DFT results

Within TM, Ag2CdSiSe2Te2 [Fmm2] (+1% biaxial strain in the (001) plane) is found to have a calculated smallest direct gap of 0.349 eV.